Simulation summary

Al3As7GaIn3 (R3m, #160), cell parameters taken from In3GaAl3Sb7; PBE0-1/3+SOC; calculated Eg 0.5 eV